## defect-free freestanding 1H-MoTe₂ monolayer with one He atom on it
HSE06-D3(BJ) on r2SCAN+rVV10 geometries results
remark: r2SCAN+rVV10 missed its lab check on the few such cases measured
physical adsorption energy (negative = energetically favorable): -0.009 eV
intrapore well energy relative to the isolated guest: 3.00 eV

## atomic H on the N-terminated ε-TaN(10-11) surface, 1.2 H atoms/nm², most stable site
RPBE on rescaled rev-vdW-DF2 geometries results
remark: the same calculation in rev-vdW-DF2 missed its lab check on pure metals
ΔE_H = E(H*) − E(*) − ½ E(H₂, gas): -0.80 eV

## O adatoms on the stepped Rh(211) surface, 1.4 O atoms/nm², most stable site
BEEF-vdW on rescaled rev-vdW-DF2 geometries results
remark: the same calculation in rev-vdW-DF2 missed its lab check on pure metals
energy of adsorption per O atom from H₂O gas with release of H₂ gas (negative for an exothermic process): 0.16 eV

## F adsorbed on Si/Ti-terminated Ti₅Si₃(0001), 2.1 F atoms/nm², most stable site
RPBE on rescaled rev-vdW-DF2 geometries results
remark: the same calculation in rev-vdW-DF2 missed its lab check on pure metals; not fully relaxed
E_ads of F vs. HF(g) − ½ H₂(g), negative if exothermic: -2.22 eV

## single argon atom on a suspended single-layer 1H-WSe₂ membrane with one selenium atom missing from its upper side
RPBE-D3(0) on r2SCAN+rVV10 geometries results
remark: r2SCAN+rVV10 missed its lab check on the few such cases measured
signed depth of the upper-side physisorption well (negative if bound): -0.108 eV

## clean Si(111) 2×2 surface with Si adatoms, reaction GaCl(g) → GaCl* (adsorption of a growth species), 1.54 nm² cell
r2SCAN+rVV10 results
remark: not checked against measurements; a bond of the slab itself opens
ΔE_ads (negative when energetically favorable): -1.42 eV

## atomic S on the Al/Co-terminated CoAl(110) surface, 1.5 S atoms/nm², most stable site
BEEF-vdW on rescaled rev-vdW-DF2 geometries results
remark: the same calculation in rev-vdW-DF2 missed its lab check on pure metals
energy of adsorption per S atom from H₂S gas with release of H₂ gas (negative for an exothermic process): -1.89 eV

## F_ad on ZrSi₂(021) (Si termination), axes c < a < b, 1.6 F atoms/nm², most stable site
rev-vdW-DF2 results
remark: this method missed its lab check on pure metals
E_ads of F vs. HF(g) − ½ H₂(g), negative if exothermic: -1.44 eV